First-principles data

InGeBi (space group Cm); r²SCAN; energy of formation 0.18 eV/atom
MgPd4Pt4 (space group I4/mmm); vdW-DF2 (remark: doubtful: it includes the strain energy of another functional's geometry); energy of formation -0.17 eV/atom
CrCo5 (space group P4/mmm); PBEsol; energy of formation 0.05 eV/atom
Sr2Cu2ZnO2Se2 (space group I4/mmm); MACE-MPA-0 (machine-learned potential); energy of formation -1.47 eV/atom
Fe3Al2 (space group Fdd2); PBEsol; energy of formation -0.19 eV/atom
InAlS2 (space group I4/mcm); LDA (remark: doubtful: it includes the strain energy of another functional's geometry); energy of formation -0.97 eV/atom
Hf2STe3 (space group P-3m1); r2SCAN+rVV10; energy of formation -1.18 eV/atom
HfMnRhGe (space group F-43m); LDA; energy of formation -0.53 eV/atom
Rh5Pd4 (space group I4/mmm); PBEsol; energy of formation 0.10 eV/atom
Ti2NbSb (space group Ama2); HSE06 (remark: doubtful: it includes the strain energy of another functional's geometry); energy of formation -0.42 eV/atom
LuScS2 (space group P-3m1); PET-OMat-S (machine-learned potential); energy of formation -1.87 eV/atom
Sr2CuP2O8 (space group C2/m); rSCAN (remark: doubtful: it includes the strain energy of another functional's geometry); energy of formation -2.73 eV/atom